Calculated properties

cubic Sc₂GeSe₄ (No. 227); derived from G0W0@HSE06; band gap increase from HSE06 to G0W0 0.22 eV
tetragonal Pt₈ReO₄(PO₄)(SO₄)₆ (No. 81), start: HSE06; derived from G0W0@HSE06; band gap increase from HSE06 to G0W0 1.27 eV
monoclinic PbCd₃O₂(OH)₄F₂ (No. 10); derived from G0W0@HSE06; band gap increase from HSE06 to G0W0 1.16 eV
triclinic Rb₂Pt₃TiI₆Cl₆ (No. 2), start: HSE06; derived from G0W0@HSE06; band gap increase from HSE06 to G0W0 0.97 eV
hexagonal In₃As₅F₁₂ (No. 186), start: HSE06; derived from G0W0@HSE06; band gap increase from HSE06 to G0W0 1.76 eV
cubic Rb₃VS₄ (No. 217); derived from G0W0@HSE06; band gap increase from HSE06 to G0W0 0.85 eV
trigonal Rb₃SeS₂ (No. 150); derived from G0W0@HSE06; band gap increase from HSE06 to G0W0 1.58 eV
triclinic K₄Pt₅I₆Cl₁₂ (No. 2), start: HSE06; derived from G0W0@HSE06; band gap increase from HSE06 to G0W0 1.07 eV
trigonal NaAgF₂ (No. 156); derived from G0W0@HSE06; band gap increase from HSE06 to G0W0 1.71 eV